Calculated properties

At the r2SCAN on HSE06 geometries level, a lithium–oxygen defect pair (LiAl–ON) in 2H-aluminum nitride (charge +1, spin 1, about Cs symmetry, nucleus: Li with 1 O at 1.94 Å and 3 N at 1.98 to 2.17 Å, part of the defect, 2.17 Å from the atom with the most spin) shows a ⁷Li isotropic hyperfine coupling constant of -6.45 MHz, an anisotropic ⁷Li hyperfine constant b (A∥ = a + 2b) of -1.55 MHz, an e²qQ/h for ⁷Li of 0.20 MHz and an atomic spin population (Voronoi partitioning) of 0.071 electrons.
At the HISS level, gallium on the hafnium site near the interface of a-HfO<sub>2</sub> on a-In<sub>3</sub>GaZn<sub>2</sub>O<sub>8</sub> (z = 0.7 Å into a-HfO<sub>2</sub> (z = 0 at interface 2), bonding neighbors: 8 O) (remark: one site in one model; the same calculation in HSE06 missed its lab check) shows a trap energy E<sub>T</sub> − E<sub>V</sub> for the 0/-1 transition, with respect to the a-In<sub>3</sub>GaZn<sub>2</sub>O<sub>8</sub> valence band of 1.56 eV.
At the transition-state theory with Eckart tunneling on r2SCAN-D4//ωB97X-D3(BJ) level, the gas-phase protolysis Ni(dmap)2 + N2H4 → Ni(NH2NH)(dmap) + Hdmap (Hdmap: 1-dimethylamino-2-propanol, dmap: 1-dimethylamino-2-propoxide) (remark: the same calculation in ωB97M-V missed its lab check on rates; spin-contaminated; part of the path wasn't followed, so the barrier may be higher) shows a log₁₀ of the second-order rate constant (cm³ molecule⁻¹ s⁻¹) in the infinite-pressure limit at 100 °C of -22.5, a log₁₀ of the second-order rate constant (cm³ molecule⁻¹ s⁻¹) in the infinite-pressure limit at 200 °C of -20.8, a log₁₀ of the second-order rate constant (cm³ molecule⁻¹ s⁻¹) in the infinite-pressure limit at 300 °C of -19.6 and a log₁₀ of the second-order rate constant (cm³ molecule⁻¹ s⁻¹) in the infinite-pressure limit at 400 °C of -18.8.
At the r2SCAN molecular dynamics level, one impact of a neutral 25 eV H atom on TiN(100) surface without adsorbates (along the surface normal, projectile path 1.08 Å from N at the top and 1.12 Å from Ti 0.2 Å down from the top, 0 K slab, depths from the highest atom of the host, negative above it) (remark: one trajectory, not a mean; leaves out the loss to the electrons, which may be larger) shows a distance between the projectile and the closest atom at time 0.1 fs of 2.83 Å, a distance between the projectile and the closest atom at time 1 fs of 2.26 Å, a distance between the projectile and the closest atom at time 1.9 fs of 1.74 Å, a distance between the projectile and the closest atom at time 2.8 fs of 1.32 Å, a distance between the projectile and the closest atom at time 3.8 fs of 1.10 Å and a distance between the projectile and the closest atom at time 4.8 fs of 1.10 Å.
At the PBEsol on rescaled r2SCAN geometries level, a free-standing 0.78 nm diameter [110] nanowire of W2N (I41/amd) (24 atoms per repeat, as W16N8, 300 K, current along the wire) (remark: not checked against measurements; partly reconstructed from the ideal cut; functionals differ widely on its moments; its moments gain little, and may vanish with more k-points) shows a ballistic conductance G<sub>b</sub> of 1.88 G₀, a Sharvin conductance per unit cross section G<sub>Sh</sub>/A of 0.307 ×10¹⁵ S/m², a ballistic conductance per unit area relative to bulk of 0.339 and a (σ/τ)/(σ/τ)_bulk at equal constant τ of 0.109.
According to PBEsol on HSE06 geometries, Cl on O's site next to interstitial F in monoclinic ZrO2 (P21/c) (charge -1, spin 1/2, on the O site with 3 Zr at a mean 2.09 Å, about C1 symmetry, nucleus: Zr with 7 O at 2.06 to 2.28 Å, 3.16 Å from the atom with the most spin) (remark: hardly checked against measurements for such a metal; the orbital term is left out, and may be large; the isotropic part lacks core polarization) has a b(⁹¹Zr) (axial hf coupling, A∥ = a + 2b) of -5.42 MHz.
At the hybrid DFT (HSE06) level, a strontium-on-aluminum substitution (SrAl) in ordered In<sub>0.75</sub>Al<sub>0.25</sub>As (P-43m, #215) (alloy with an ordered atomic arrangement) (remark: not checked against measurements) shows a PL band width W(300 K) for electron capture by the 0 state of 0.21 eV.
According to r2SCAN+rVV10, the band of the antisymmetric C-H stretch of CH3 bonded to Mo and Si (2 modes per cell) at the reacting site after the step SiHMe3 → SiMe3* + H* on uncovered (110) face of molybdenum (slab model with a cell area of 1.1 nm²) (remark: such values missed their lab check in r2SCAN+rVV10; the product may have lower forms) has a harmonic vibrational frequency of the band's lowest mode of 3095 cm⁻¹ and a ν̃_harm of the band's highest-wavenumber component of 3099 cm⁻¹.
According to HSE06-D3(BJ)//r2SCAN+rVV10, the etch reaction BaF2(s) + PMe3(g) → BaF2(PMe3)(g) of bulk BaF2 (Fm-3m) (remark: only r2SCAN+rVV10 has a lab check's verdict) has an overall reaction energy per removed atom of 3.39 eV.
According to DFT (r2SCAN), Cl diffusion along the Σ9 (221)[1-10] symmetric tilt grain boundary in fcc Cu (remark: this method missed its lab check; may depend on the cell's width) has a Cl interstitial(cy) migration barrier along [1-10] of 0.40 eV.
At the ωB97M-V/SMD//B3LYP-D4 level, the hydrolysis of the Si–C bond of Si(OSiH<sub>3</sub>)<sub>2</sub>(OH)-CH<sub>3</sub> (a low-k organosilicate cluster model) in aqueous solution (3 further explicit waters, in pure water, an alternative to the lowest path found, dissociative path) (remark: this method missed its lab check; rough, as a constrained structure stands in for a saddle) shows a largest free energy barrier at 25 °C measured from the reactants or any preceding minimum of 212.7 kJ/mol.
At the PBE0-D3(BJ)//ωB97X-D3(BJ) level, the gas-phase dissociative ionization e⁻ + Ti(NMe2)3(OSiH3) → Ti(NMe2)2(OSiH3)⁺ + NMe2 + 2 e⁻ (remark: not checked against measurements) shows a thermochemical threshold at 0 K of 9.29 eV.
According to r2SCAN+rVV10, one NO molecule in amorphous SiO2 with one OH group to six Si (modelled as Si36O75H6) (at one cell's bottleneck, in a ring of 10 Si and 10 O atoms, centred 2.34 Å from the nearest atom of the undisturbed glass, closest contact N to O 2.51 Å, at the transition state) (remark: the glass is a bond-switching model; the search can miss sites where the gas takes an electron or reacts) has a guest harm. vib. freq. (highest, glass fixed) of 1970 cm⁻¹, a 2nd highest harmonic eigenfrequency of the guest with the glass immobilised of 260 cm⁻¹, a 3rd highest harmonic vibrational wavenumber of the guest in the rigid glass of 220 cm⁻¹, a guest harm. vib. freq. (4th highest, glass fixed) of 110 cm⁻¹ and a guest harm. vib. freq. (5th highest, glass fixed) of 70 cm⁻¹.
At the PBE0-D3(BJ)//ωB97X-D3(BJ) level, electron-impact cracking of LaCl<sub>2</sub>(NiPr<sub>2</sub>) gas to LaCl<sub>2</sub>⁺ + NiPr<sub>2</sub> + 2e⁻ (remark: not checked against measurements) shows a thermochemical threshold at 0 K of 9.59 eV.
According to HSE06 on r2SCAN+rVV10 geometries, charge-compensated Ca-doped tetragonal HfO<sub>2</sub> (P42/nmc) with Ca on 6.25% of cation sites and vacancies on 3.12% of O sites (epitaxially strained to the (001) plane of the polar phase at 0% biaxial strain, in its own lowest-energy orientation, single Hf<sub>30</sub>Ca<sub>2</sub>O<sub>62</sub> SQS) (remark: not checked against measurements; the tetragonal cell is distorted, and is tetragonal only on average) has a highest occupied level relative to that of the polar Pca2_1 film, aligned at the anions of 0.02 eV and a conduction band minimum relative to that of the polar Pca21 film (aligned at the anions) of 0.66 eV.
At the DFT (r2SCAN) level, a Ga atom (bonded to 4 O; 2.37 Å from the defect) at interstitial H (charge -1; as H on metal; nearest metals Zn at 1.6 Å, Ga at 2.1 Å, Ga at 2.4 Å, Zn at 3.0 Å and Zn at 3.1 Å) in a-Ga-Zn-O (cation ratio Ga:Zn = 1:1) (remark: not checked against measurements; a learned potential made the glass; usually not the lowest form at this charge; without the cell's charged background, about 0.2 eV higher per unit of positive charge; with the core hole its sign may differ) shows an initial-state Ga 1s core-level shift (CLS) from the mean Ga binding energy in the defect-free film of 0.02 eV and an initial-state contribution to the Ga 1s binding energy shift, referenced to the same atom with no defect present of -0.05 eV.
At the TASK on r2SCAN+rVV10 geometries level, 2H-stacked WSe<sub>2</sub> (P63/mmc) in which phosphorus substitutes for 2.08% of the selenium atoms (impurity density 6.7×10²⁰ cm⁻³) (layered bulk, periodic dopants (q = 0), undoped r2SCAN+rVV10 cell, w/o SOC) (remark: not checked against measurements; the sampled k-points may miss some valleys) shows a VBM position above E<sub>F</sub> of 0.292 eV and a distance of the Fermi level below the bottom of the conduction band of 1.588 eV.
According to optB88-vdW//rev-vdW-DF2, CH<sub>3</sub> on Rh(111) in the presence of preadsorbed Cp (1.9 × 10¹⁴ cm⁻²) (periodic surface cell of 1.57 square nanometres) (remark: the same calculation in rev-vdW-DF2 missed its lab check on clean surfaces) has an adsorption energy (negative values indicate binding) of -2.00 eV.
At the r2SCAN-D4/SMD//B3LYP-D4 level, the aqueous oxidation of the Si-B bond of SiH2(OH)-BH3⁻ (a cluster model of boron-doped silicon) by H2O2 with HF (+3 explicit H2O, [preassociated etchant] = 1 M, one-step oxidation) (remark: this method missed its lab check) shows a Gibbs energy change ΔG for forming the prereaction complex from the separated reactants at 25 °C of 8.5 kJ/mol, a ΔG‡ relative to separated reactants for Si-O bond formation, B-O bond formation, Si-B bond breaking, O-O bond breaking and H transfer, 25 °C of 67.1 kJ/mol and a Gibbs free energy of the product complex relative to the separated reactants at 25 °C of -473.2 kJ/mol.
According to PBE0-D3(BJ)/SMD//B3LYP-D4 with no outer waters, the aqueous conversion of [VO(C6H5O2)2(H2O)2]⁺ (distorted octahedral, singlet, ligand bound by 2 phenolic O and 1 phenolic OH, protonated at coordinated phenolic O and phenolic O) to [VO(C6H5O2)(C6H6O2)(OH)(H2O)2]⁺ (octahedral, singlet, ligand bound by 1 phenolic O and 1 phenolic OH, protonated at coordinated phenolic O and phenolic O ×2) (balanced by liquid water; ligand, in any protonation state: catecholate) (remark: not checked against measurements) has a ΔG°(25 °C) of 32.0 kJ/mol.
At the r2SCAN+rVV10 level, a 4-atom Bi cluster on Ag(111) (lowest flat-lying form) shows a shortest Bi-Bi distance in the cluster of 3.09 Å, a closest contact with a surface Ag atom of 2.94 Å, a net Bader charge of the cluster of 0.35 e, a μ<sub>spin</sub>(cluster), Hirshfeld of 0.0 Bohr magnetons and a cluster–support adhesion energy, E<sub>adh</sub> (gas-phase cluster fixed in the adsorbed geometry as reference, positive for binding) of 5.75 eV.
At the rev-vdW-DF2 level, SiH<sub>3</sub>Cl(ads) → SiH<sub>2</sub>Cl(ads) + H(ads) on CoSi<sub>2</sub>(111) (Si termination, Co precoverage 5.4 nm⁻²) (periodic surface cell of 1.12 square nanometres) (remark: this method missed its lab check on clean surfaces' barriers; DFT didn't follow the whole path) shows a reverse barrier referenced to the products adsorbed separately of 0.36 eV and a saddle-point energy with respect to the gaseous reactant of -2.34 eV.
According to HISS, (V_O + N) near the interface of amorphous Al<sub>2</sub>O<sub>3</sub> with overlying orthorhombic Hf<sub>0.5</sub>Zr<sub>0.5</sub>O<sub>2</sub>(100) (at a depth of 0.0 Å in amorphous Al<sub>2</sub>O<sub>3</sub> from interface 1) (remark: one site in one model; a lower structure may be missing; includes a wider rearrangement of the stack; its depth differs with its charge; not checked against measurements) has a binding energy (positive if bound) relative to a free N atom (Fermi level at the VBM of orthorhombic Hf0.5Zr0.5O2) of 7.37 eV.
At the r2SCAN with semicore states level, an O atom (bonded to 1 In, 2 Ga and 1 Zn at 1.92 to 2.28 Å) in amorphous In-Ga-Zn oxide (In:Ga:Zn = 1:4:1) (defect-free, quenched sample 7) (remark: such values missed their lab check; a learned potential made the glass; the sign means little, as η is near 1) shows an oxygen-17 quadrupolar coupling C_Q of -2.27 MHz.
At the RPBE level, IrAl(110)/α-quartz SiO<sub>2</sub>(0001) CSL heterointerface (O-terminated SiO<sub>2</sub>) with interstitial H (Γ = 1/1.27 atoms/nm², 10:6 interface supercell, twisted by 0°, SiO<sub>2</sub> lattice strained 1.4% and -0.6%) (remark: the same calculation in r2SCAN missed its lab check; an idealized interface, with no sites tried inside the SiO2; the partner has distorted; the fracture surfaces are metastable; the conductor would break within itself first; the bare oxygen-rich face may have a lower form) shows a Rice-Wang embrittlement energy per solute atom, signed negative for embrittlers and positive for cohesion enhancers, solute ending up on the IrAl fracture surface of 0.10 eV.
At the B3LYP-D4/C-PCM with no outer waters level, the aqueous [Pd(C<sub>3</sub>H<sub>4</sub>N<sub>2</sub>)<sub>2</sub>(H<sub>2</sub>O)<sub>2</sub>]²⁺ ion (square planar, singlet, ligand bound by 2 ring N, protonated at ring N ×2; ligand, in any protonation state: pyrazole) shows a shortest bond length from Pd to the ligand's ring N of 1.983 Å, a longest bond length from Pd to the ligand's ring N of 1.988 Å and a Pd–OH₂ distance of 2.080 Å.
At the hybrid DFT (HSE06) level, a lithium-on-antimony substitution (LiSb) in stibnite antimony trisulfide (4c site, 6-fold coordinated by sulfur, average site–S distance 2.84 Å) (remark: a further charge may be stable; a lower state may be missing) shows a highest stable defect charge state of 0.00 e and a lower limit of the stable charge states of -2 e.
At the optB86b-vdW on r2SCAN geometries level, a vanadium-on-silicon substitution in Ti<sub>3</sub>SiC<sub>2</sub> (titanium silicon carbide) (P6<sub>3</sub>/mmc, #194) (remark: not checked against measurements) shows a solution energy of V relative to bulk V and bulk Si of 1.76 eV.
According to LAK on r2SCAN geometries, an O atom (bonded to 4 Ga; to 3 Ga without the defect; 2.29 Å from the defect) at interstitial H (charge -1; as H on metal; nearest metals Ga at 1.6 Å, Ga at 1.8 Å, Ga at 2.8 Å, Ga at 2.8 Å and Ga at 3.0 Å) in non-crystalline Ga<sub>2</sub>O<sub>3</sub> (remark: such values missed their lab check; a learned potential made the glass; usually not the lowest form at this charge; includes a lasting rearrangement of the glass) has an oxygen-17 quadrupolar coupling C_Q of 2.43 MHz.
According to harmonic transition-state theory on rev-vdW-DF2, MoO* → Mo* + O* on Si-terminated Mo<sub>3</sub>Si(110) with 14.8 Si/nm² preadsorbed (periodic surface cell of 1.35 square nanometres) (remark: this method missed its lab check on clean surfaces' barriers; the surface itself rearranges; an adsorbed state may be short-lived; the layer has a lower arrangement that the search missed; the barrier may be too high, as the path starts above the reactants' lowest state; the saddle has no imaginary mode on a rigid slab; a lower path, on which other bonds change too, may exist) has a log10 k<sub>fwd</sub> (s⁻¹) at 200 °C of 5.4, a log10 k<sub>fwd</sub> (s⁻¹) at 300 °C of 6.7 and a log10 k<sub>fwd</sub> (s⁻¹) at 400 °C of 7.6.
At the rev-vdW-DF2 level, the reaction Ru(CH2CHCHCH2)(PhEt)* → Ru(PhEt)* + CH2CHCHCH2* on Ru(10-15) precovered with 5.9 O per nm² (1.69 nm² cell, PhEt: ethylbenzene) (remark: the layer rearranges into a higher form than its reference, and a lower one may exist; the search may have missed a lower arrangement of the layer) shows a Ru-C bond length in the transition state (breaking bond) of 2.79 Å, an imaginary frequency of the transition state (magnitude, rigid slab) of 21 cm⁻¹, a net atomic Bader charges summed over the adsorbate in the transition state of -0.11 e and a change in forward activation energy on including zero-point energy of 0.00 eV.
According to hybrid DFT (HSE06), a sulfur–selenium defect pair (SSi–SeSi) in diamond cubic silicon (Fd-3m, #227) (net magnetization 1 μB (q = +1), 0 μB (q = 0)) (remark: depends on the cell's size; such barriers missed their lab check, and real ones can be far lower) has an E<sub>b</sub> (Marcus), electron capture, q = +1 of 0.19 eV.